First-principles data

When a C atom (bonded to 3 H and C; C-C 1.49 Å; the higher in binding energy of 2 such; one of 2 alike) of gaseous pentamethylcyclopentadiene (C5Me5H) (isolated molecule) is calculated with r2SCAN on r2SCAN+rVV10 geometries, the Q$_{Bader}$ of C (ground state) is -0.01 e and the Bader charge of C with the core hole (hole charge included) is -1.13 e. When a C atom (bonded to H, O and 2 C) of intact adsorbed iPrOH on hydroxylated m-HfO$_2$($\bar{1}$11) with terminal and bridging OH coverages of 2.3 and 2.3 nm⁻² (0.76 nm⁻² coverage) is calculated with r2SCAN on r2SCAN+rVV10 geometries, the Q$_{Bader}$ of C (ground state) is 0.51 e, the Bader charge of C with the core hole (hole charge included) is -0.60 e and the screening electrons gained by the adsorbate with the core hole (Bader count, which overstates charge transfer) is 0.13. We ran r²SCAN on C on Si's site next to Hf on Si's site in α-quartz SiO2 in P3221 (charge 0, atom: C with 4 O at 1.36 to 1.41 Å, part of the defect) and found that its QTAIM atomic charge of C in the ground state is 2.31 e. We ran r2SCAN on r2SCAN+rVV10 geometries on a C atom (in C9H9O3Ru; bonded to 2 H and C, and to Ru of the surface) of the adsorbed product of the step Ru(dmbd)(CO)3 → C9H9O3Ru* + H* (Ru(dmbd)(CO)3 dissociates at a C-H bond of one of the diene's methyls; dmbd = 2,3-dimethylbutadiene) on O(2×2)/Ru(0001) surface with hcp-site O at 1/4 ML coverage (0.99 nm⁻² coverage) (remark: the product may have lower forms) and found that its Q$_{Bader}$ of C (ground state) is -0.15 e, its Bader charge of C with the core hole (hole charge included) is -1.13 e and its screening electrons gained by the adsorbate with the core hole (Bader count, which overstates charge transfer) is 0.80. When a C atom (in C4H10Ga; bonded to 3 H and C; C-C 1.54 Å) of reacted GaEt3 (split into C4H10Ga (on Al and O) and C2H5 (on Al)) on clean α-Al$_2$O$_3$(0001) surface (0.73 nm⁻² coverage) is calculated with r2SCAN on r2SCAN+rVV10 geometries (remark: other products may be lower), the Q$_{Bader}$ of C (ground state) is 0.01 e, the Bader charge of C with the core hole (hole charge included) is -1.09 e and the screening electrons gained by the adsorbate with the core hole (Bader count, which overstates charge transfer) is 0.13. When a C atom (bonded to H and 2 C, and to 3 Mo of the surface) of intact adsorbed HfCp2Me2 on clean (110) surface of molybdenum (0.89 nm⁻² coverage) is calculated with r2SCAN on r2SCAN+rVV10 geometries (remark: partly dissociated, with a bond stretched by over 18%; at best metastable, as a reacted form is lower), the Q$_{Bader}$ of C (ground state) is -0.38 e, the Bader charge of C with the core hole (hole charge included) is -1.20 e and the screening electrons gained by the adsorbate with the core hole (Bader count, which overstates charge transfer) is 0.81. We ran r²SCAN on substitutional C on the O site neighboring a H interstitial defect in monoclinic ZrO$_2$ in P2$_1$/c, No. 14 (charge +1, on the O site with 3 Zr at 2.05 to 2.16 Å, atom: C with 1 H at 1.09 Å, 1 O at 1.50 Å and 3 Zr at 2.20 to 2.83 Å, part of the defect) and found that its QTAIM atomic charge of C in the ground state is -0.46 e. We ran r2SCAN on r2SCAN+rVV10 geometries on a C atom (in CO; bonded to O, and to O and In of the surface) of reacted CO (turned into CHO2 (with OH from the slab, on In and Zn)) on a-InGaZnO$_4$ (6.9 OH/nm²) (0.86 nm⁻² coverage) (remark: one small patch, and a learned potential made the glass; the surface is metastable, as it has a lower form; other products may be lower; less sure, as electrons probably drifted into a level that the hole pulls down) and found that its Bader charge of C with the core hole (hole charge included) is 0.46 e and its screening electrons gained by the adsorbate with the core hole (Bader count, which overstates charge transfer) is 1.10. When a C atom (bonded to 3 H and O) of intact adsorbed MeOH on bare Ir(111) (coverage 0.98 per nm²) is calculated with r2SCAN on r2SCAN+rVV10 geometries, the Q$_{Bader}$ of C (ground state) is 0.41 e, the Bader charge of C with the core hole (hole charge included) is -0.65 e and the screening electrons gained by the adsorbate with the core hole (Bader count, which overstates charge transfer) is 0.38. When a C atom (bonded to H, 2 C and Mg; one of 10 alike) of intact adsorbed MgCp2 on Si(100)-2×1 surface saturated with H–Si–Si–OH dimers, all oriented the same way within a row (0.85 nm⁻² coverage) is calculated with r2SCAN on r2SCAN+rVV10 geometries, the Q$_{Bader}$ of C (ground state) is -0.20 e, the Bader charge of C with the core hole (hole charge included) is -1.31 e, the screening electrons gained by the adsorbate with the core hole (Bader count, which overstates charge transfer) is 0.08 and the full span of initial-state C 1s XPS shifts within the set of like atoms (highest − lowest) is 0.50 eV. When a C atom (bonded to H, C and S, and to Ru of the surface; one of 2 alike) of intact adsorbed thiophene on clean RuAl(110) surface (1.00 nm⁻² coverage) is calculated with r2SCAN on r2SCAN+rVV10 geometries (remark: at best metastable, as a reacted form is lower), the Q$_{Bader}$ of C (ground state) is -0.33 e, the Bader charge of C with the core hole (hole charge included) is -1.06 e, the screening electrons gained by the adsorbate with the core hole (Bader count, which overstates charge transfer) is 0.90 and the full span of initial-state C 1s XPS shifts within the set of like atoms (highest − lowest) is 0.11 eV. We ran r2SCAN on r2SCAN+rVV10 geometries on a C atom (bonded to 3 H and Al; one of 2 alike) of intact adsorbed AlMe2Cl on bare Cu(111) (coverage 1.14 per nm²) and found that its Q$_{Bader}$ of C (ground state) is -0.73 e, its Bader charge of C with the core hole (hole charge included) is -1.37 e and its screening electrons gained by the adsorbate with the core hole (Bader count, which overstates charge transfer) is 0.47.